Calculated properties

| compound | case | method | remark | N 1s BE (vs. E_vac of the adsorbate-free surface, one-point calibration to experiment) [eV] |
|---|---|---|---|---|
| hydroxylated m-HfO₂(1̄11) slab with 2.3 singly coordinated and 2.3 bridge-bonded OH groups per nm² of surface | N atom (in C16H40N4Ta; bonded to C and Ta) of reacted Ta(NtBu)(NEt2)3 (turned into C16H40N4Ta (with H from the slab, on O)), surface concentration Γ = 0.57 nm⁻² | PBEsol ΔSCF on r2SCAN+rVV10 geometries | its lab check passed, but had no case like this; other products may be lower | 401.55 |